MoCrNa₂S₄ (P3m1) by r2SCANh → enthalpy of formation -1.19 eV per atom
Sr2PtCu3 (P6/mmm) by r2SCAN → enthalpy of formation -0.30 eV per atom